| Formula | Symmetry | Case | Method | Distance from the Ge atom to its nearest neighbour, Se (charge +2) [Å] | Displacement of the Ge atom from the lattice site (charge +2) [Å] | Distance from the Ge atom to its nearest neighbour, Se (charge +1) [Å] | Displacement of the Ge atom from the lattice site (charge +1) [Å] | Distance from the Ge atom to its nearest neighbour, Se (charge 0) [Å] | Displacement of the Ge atom from the lattice site (charge 0) [Å] |
|---|---|---|---|---|---|---|---|---|---|
| MgZnSe₂ | P4̄m2, tetragonal | germanium dopant on a zinc site, an ordered alloy | DD-RSH-CAM | 2.36 | 0.01 | 2.50 | 0.00 | 2.66 | 0.02 |